[r2SCAN+rVV10] C8H9N3O2S2 in P-1: calculated Eg = 2.82 eV
[HSE] YbPuO4 in R-3m: calculated Eg = 2.56 eV
[HSE] CaSn2Br6 in C2/m: calculated Eg = 3.19 eV
[HSE] C10H8N8 in P-1: calculated Eg = 3.65 eV
[r²SCAN] Sr2MgAl in P4/mmm: calculated Eg = 0.00 eV
[r²SCAN] SrCaAuAl in Amm2: calculated Eg = 0.00 eV
[r²SCAN] NaMnPaS4 in Imma: calculated Eg = 1.11 eV
[r²SCAN] Ca3Au8Ge3 in C2/m: calculated Eg = 0.00 eV
[r²SCAN] Nb4WIr5 in P4/mmm: calculated Eg = 0.00 eV
[HSE] C10H14N2O4 in P-1: calculated Eg = 2.10 eV
[HSE] MnCo3Sb12 in R-3: calculated Eg = 0.00 eV
[GW (G0W0 from r2SCAN)] BaSrO2 in R-3m: calculated Eg = 4.63 eV